Simulation summary

Compound  Symmetry  Theory  Result  lab value
MgNi2RuC  P4/mmm  r2SCAN meta-GGA  EFG V_zz (C) -0.83 ×10²¹ V/m²; electric field gradient asymmetry η at the carbon nucleus 0.00  -
C12H12N8NiO  P-1  HSE06 hybrid DFT  computed minimum direct energy gap 5.16 eV  -
monoclinic CsRbBeCl4  P21/m, #11  HSE06 hybrid DFT  computed VBM–CBM gap 6.98 eV  -
K3Cu3P2  R-3m  HSE06 hybrid DFT  computed minimum direct energy gap 2.08 eV; computed band gap including spin-orbit coupling 2.07 eV  -
hexagonal Sr4Nb2O9  P63/m, #176  r2SCAN meta-GGA  hydrostatic pressure coefficient of the energy gap 1.6 meV/GPa; computed bandgap volume deformation potential α_V -0.15 eV; computed derivative of the smallest direct gap with respect to ln V -0.74 eV; bulk modulus 90.1 GPa  -
orthorhombic DyIrGe2  Immm, #71  r2SCAN meta-GGA  absorptive part of the interband relative permittivity at 3 eV 14; absorptive part of the interband relative permittivity at 5 eV 11  -
monoclinic Eu3B2S6  C2/c, #15  r2SCAN meta-GGA  hull distance 0.0 meV per atom; cohesive energy (E_coh) 4.92 eV/atom; ρ 4.56 g/cm^3  -
Pd(NH3)2(NO2)2  P-1  HSE06 hybrid DFT  computed VBM–CBM gap 3.77 eV  -
tetragonal uranium oxysulfide (UOS)  P4/nmm, #129  r2SCAN meta-GGA  avg. Bader charge (U) 2.40 e; avg. Bader charge (O) -1.27 e; avg. Bader charge (S) -1.13 e  -
orthorhombic FeTeSe  Pmn21, #31  r2SCAN meta-GGA  unsigned on-site spin magnetic moment (Fe, w/ SOC) 3.17 μ_B  -
K3AcPu2S6  C2/m  r2SCAN+rVV10  minimum Pu–S interatomic distance 2.83 Å; minimum Ac–S interatomic distance 2.97 Å; minimum K–S interatomic distance 3.15 Å  -
tetragonal Pd4Au3In  I4/mmm, #139  r2SCAN meta-GGA  L* value 82; color coordinate a* 1; CIELAB b* (+ yellow, − blue) 5; C*_ab 5  -
monoclinic LaFeAl  C2/m, #12  r2SCAN meta-GGA  mean Bader basin volume V_Bader of La 24.4 Å³; mean Bader basin volume V_Bader of Fe 21.0 Å³; mean Bader basin volume V_Bader of Al 20.1 Å³  -
tetragonal ScCu5Zn2  P4/mmm, #123  r2SCAN meta-GGA  elastic modulus c11 215 GPa; elastic modulus c12 43.5 GPa; elastic modulus c13 110 GPa; elastic modulus c33 143 GPa; elastic modulus c44 73.9 GPa; elastic modulus c66 17.0 GPa  -
monoclinic Bi2W3O10(TeO3)2  C2/c, #15  r2SCAN meta-GGA  bulk modulus K 57 GPa  -
tetragonal cerium oxychloride (CeOCl)  P4/nmm, #129  r2SCAN+U shifted to the HSE06 gap  refractive index for 589 nm light polarised normal to the c axis 1.99; refractive index along the c axis at 589 nm 1.95  -
tetragonal Y2Be2SiO7  P-421m, #113  r2SCAN meta-GGA  shear modulus 96.9 GPa; Young modulus 245 GPa; negative ratio of transverse to axial strain 0.26; ρ 4.42 g/cm^3; bulk modulus 172 GPa; universal anisotropy index A^U 0.10  density 4280 kg/m³
orthorhombic Cu6AuGa2  Immm, #71  r2SCAN meta-GGA  closest Cu–Cu contact distance 2.44 Å; minimum Cu–Ga interatomic distance 2.46 Å; minimum Cu–Au interatomic distance 2.58 Å  -
Zr2MoAl3  R-3m  r2SCAN meta-GGA  shear modulus 85.6 GPa; Young modulus 213 GPa; negative ratio of transverse to axial strain 0.24; ρ 5.56 g/cm^3; bulk modulus 138 GPa; universal anisotropy index A^U 0.13  -
orthorhombic ZrCo6Ga6  Immm, #71  r2SCAN meta-GGA  logarithmic volume derivative of the magnetic moment 0.79; bulk modulus 151 GPa  -
monoclinic Sc6SnAs2Te3  C2/m, #12  r2SCAN meta-GGA  density of states at the Fermi energy including spin-orbit interaction 0.44 per eV per atom  -
RbLaTeCl2  Cmcm  r2SCAN+rVV10  energy offset between the first and second valence bands 0.00 eV  -
arsenopyrite-type rhodium diantimonide  -  r2SCAN shifted to the HSE06 gap with spin–orbit coupling  computed absorption onset relative to the band gap 0.52 eV; direct absorption onset at α = 10 μm⁻¹ 0.93 eV; coefficient of direct absorption for 589 nm light 45 per μm; theoretical maximum power conversion efficiency of a 0.5 μm thick solar cell from direct absorption 0.3 %  -
rhombohedral LaNi2Cu  R-3m, #166  r2SCAN meta-GGA  per-atom electron population of the occupied Cu(3d) states 9.7; band center ε_3d − E_F of occupied Cu states -3.30 eV  -